First-principles data

GeSiO4 (space group C2221); LDA (remark: doubtful: it includes the strain energy of another functional's geometry); E_f: -2.47 eV atom⁻¹
ordered GeS0.2Te0.8 (space group Cm, #8); MACE-MPA-0 (machine-learned potential); wavenumber of the lowest-lying optical phonon at the Brillouin zone centre (negative if imaginary): 40.08 1/cm
NbSnS2Se2 (space group Pmm2, #25); PBE+D3(BJ); ρ: 5.471 g/cm3; mean NN distance: 2.540 Å; lattice parameter a: 3.519 Å; unit-cell edge length b: 10.94 Å; length of lattice vector c: 6.841 Å; Sn–neighbour distance averaged over the 6 closest atoms: 2.876 Å
Hf2Zr3NbN6 (space group P3m1, #156), W substituting for Nb, 1 in 4; PBEsol; electronic density of states near the Fermi level (within about 0.4 eV): 0.294 states/eV per atom
ordered CdS0.25Se0.75 (space group P3m1, #156), neutral vacancy on the Cd sublattice (site 3 of 4), 32-atom cell, from the pure elements; vdW-DF-C09 (remark: doubtful: it includes the strain energy of another functional's geometry); formation energy: 3.29 eV
zinc-blende GaAs (space group F-43m), (110) surface, 16.0 Å film; PET-OMat-S (machine-learned potential); surface energy: 0.54 J/m²; vs expt.: surface energy 0.86 J/m² (zinc-blende, (110) face)
AgBiPCl (space group R3m, #160), two-dimensional structure, 1 layer; PBEsol+D3; energy of cleavage: 1.11 J/m²
Si2CGe (space group Pmn2_1, #31), In substituting for Si (3-fold site), 12.5% In; RPBE; electronic density of states near the Fermi level (within about 0.4 eV): 0.093 states/eV per atom
MoSeTe (space group Cm, #8), two-dimensional structure, 2 layers; PBE+D3(BJ) (remark: doubtful); electron affinity χ: 3.81 eV
Ta2NbN3 (space group P-6, #174), neutral vacancy on the Ta sublattice (3-fold site), 36-atom cell; r²SCAN; electronic density of states near the Fermi level (within about 0.4 eV): 0.211 states/eV per atom
ScGaInN3 (space group Pm, #6); PBEsol (remark: doubtful); hole conductivity effective mass (directional harmonic mean): 0.636 m₀
tetragonal SrC2, (110) slab, 14.6 Å film; r²SCAN; mean NN distance: 1.763 Å; slab thickness between the outermost nuclei: 11.63 Å; separation of the closest pair of atoms: 1.255 Å